{"compound": "Cd2Sn2As3P", "space_group": "C2", "method": "r²SCAN+rVV10", "K0 [GPa]": 60}
{"compound": "ScNi2Al intermetallic", "space_group": "Fm-3m, #225", "method": "r²SCAN+rVV10", "K0 [GPa]": 148}